Computed values

Within HSE06, a neutral Sc vacancy (VSc) in ScCu4P2 (#136) (periodic cell with 28 atoms) is found to have a density of states within about 0.4 eV of the Fermi level of 0.168 states/eV per atom.
Within PBEsol, the (010) facet of δ-manganese orthogermanate (t_film = 9.3 Å) (remark: not the ground state) is found to have a computed band gap of 0.0 eV.
BaAg2GeS4 (#23) was studied in HSE06, where its lattice constant a equals 6.755 Å, its lattice constant b equals 7.009 Å, its lattice constant c equals 8.126 Å, its density equals 4.782 g/cm³, its mean distance to the nearest neighbour equals 2.426 Å and its shortest distance between two atoms equals 2.219 Å. Experiment gives BaAg2GeS4 (tetragonal, I-42m) a density of 4.93 g/cm³ (calculated from X-ray cell).
Within BEEF-vdW, an Ag atom occupying an Au lattice site (AgAu) in LaAuBi2 (#129) (1 in every 8 substituted) is found to have a density of states within about 0.4 eV of the Fermi level of 0.408 states/eV per atom.
A neutral Ca-on-La antisite (CaLa) in CaLa2InO (#123) (periodic cell with 30 atoms) was studied in PBEsol, where its density of states within about 0.4 eV of the Fermi level equals 0.552 states/eV per atom.
The (110) facet of Zr2TiCu (#123) (t_film = 8.7 Å) was studied in r²SCAN+D3(BJ)-ATM, where its density of states within about 0.2 eV of the Fermi level equals 1.202 states/eV per atom.
The (100) facet of BaPtZn3 (#107) (t_film = 8.8 Å) was studied in HSE06 (remark: doubtful: the cells may differ in a second way, such as a distortion that only some of them made, so their differences needn't come from the stated change), where its work function equals 2.5 eV.
Within r2SCAN, the (10-10) surface of Y3PtZn3Si2 (P-62m) (5.9 Å film) is found to have a mean distance to the nearest neighbour of 2.700 Å, a distance between the film's outermost nuclei of 4.844 Å and a shortest distance between two atoms of 2.569 Å.
S substituting for F (3-fold site) in LiSr3Be3B3O9F4 (R3m) (1 in 8) was studied in r2SCAN, where its net spin moment of the cell equals 1 μB and its largest spin moment on one atom equals 0.413 μB.
Within PBEsol, a (100) film of TaSiP (about 8 Å thick (on the ordered crystal's own axes), with V for the outermost Ta) is found to have a mean distance to the nearest neighbour of 2.449 Å, a height between the outermost atoms of 6.946 Å and a distance from a replaced site to the nearest atom of the rest of the film of 2.377 Å.
Within r2SCAN, a K atom occupying a Ta lattice site (KTa) in tantalum disilicide (TaSi2) (#153) (1 in every 9 substituted) is found to have a lattice constant a of 4.815 Å, a lattice constant c of 6.710 Å, a mean distance from the doped site to its 10 nearest neighbours of 2.833 Å and a change in volume per atom of 3.986 %.
Within PET-OMat-S (machine-learned potential), a neutral Tl vacancy (VTl) in Na2AgTlF6 (#146) (40-atom supercell, referenced to the pure elements) is found to have a formation energy of 3.8 eV.
Within PBEsol+DMFT, a neutral Pt vacancy (VPt) (site 2 of 5) in NbMnPt14 (#123) (periodic cell with 32 atoms) is found to have a largest lasting moment of a d shell in the paramagnet of 3.923 μB and a largest instantaneous moment of a d shell of 4.033 μB.
willemite (zinc silicate) was studied in r2SCAN, where its lattice constant a equals 13.94 Å, its lattice constant c equals 9.288 Å, its density equals 4.259 g/cm³, its mean distance to the nearest neighbour equals 1.720 Å and its mean distance from Si to its 4 nearest neighbours equals 1.634 Å. In experiments on Zn2SiO4 (R-3), a = 13.96, c = 9.35 Å (S1_3 type) and the density is 4 g/cm³ (willemite, specific gravity).
The (11-20) facet of Cu4Al3 (#160) (t_film = 4.1 Å) was studied in PET-OMat-S (machine-learned potential), where its surface energy equals 1.3 J/m2.
MoNi4Pd2Zn (#115) was studied in BEEF-vdW, where its density of states within about 0.4 eV of the Fermi level equals 0.809 states/eV per atom and its energy of mixing from MoPd6Zn and MoNi6Zn in the P4/mmm structure equals 38.60 meV/atom.
Ag4Hg2Sn2Se3S5 (#1) was studied in LDA (remark: doubtful: it includes the strain energy of another functional's geometry), where its energy of mixing from Ag2HgSnSe4 and Ag2HgSnS4 in the Pmn21 structure equals -0.453 meV/atom.
Within r2SCAN, a neutral S vacancy (VS) in Sr3SSe2 (#71) (periodic cell with 30 atoms) is found to have a mean outward shift of the defect site's first shell of neighbours of 0.026 Å and a largest shift of a host atom of 0.052 Å.
A Ge atom occupying an In lattice site (GeIn) in Nb4InGaB2 (#187) (1 in every 4 substituted) was studied in vdW-DF3-opt1 (remark: doubtful: it includes the strain energy of another functional's geometry), where its substitution energy equals -0.3 eV.
Within r2SCAN, Ru substituting for Be in wurtzite BeO (P63mc) (12.5% Ru) is found to have a lattice constant a of 2.733 Å, a lattice constant c of 4.690 Å, a mean distance from the doped site to its 4 nearest neighbours of 2.047 Å and a change in volume per atom of 9.365 %.
Within HSE06, neutral N at an interstitial site (N_{i}) in ScNb2Rh9 (#123) (periodic cell with 48 atoms) is found to have a density of states within about 0.4 eV of the Fermi level of 0.443 states/eV per atom.
The (11-20) facet of Ir2InO6 (#162) (t_film = 7.7 Å) was studied in PBEsol (remark: doubtful), where its work function equals 5.7 eV.
The (110) facet of W3MoCr2 (#123) (t_film = 6.5 Å) was studied in BLYP, where its work function equals 4.1 eV.
Within WC, AlB2-type niobium diboride (#191) is found to have a density of states within about 0.4 eV of the Fermi level of 0.350 states/eV per atom.